Calculated properties

Crystal	Functional	r‡(C–C), breaking bond [Å]	Absolute value of the transition-state imaginary frequency, frozen slab [1/cm]	q_Bader(ads) at the TS [e]	ZPE correction to Ea,fwd [eV]
reaction cyclo[C(CHCH)CHCHCHCH]* → CHCHCHCHCCHCH* on Ni/Si-terminated NiSi(010) (axes b < a < c)	rev-vdW-DF2	2.07	244	-2.64	-0.07
CCHCC* → CHC* + C2* on Ir(100)	rev-vdW-DF2	2.11	451	-0.91	-0.09